Simulation summary

r2SCAN+rVV10 predicts that neopentane adsorbed on α-cristobalite SiO2(101) with 4.9 single silanols per nm² (coverage 0.61 per nm², intact) has a smallest interatomic distance between non-bonded adsorbate C and surface H atoms of 2.41 Å.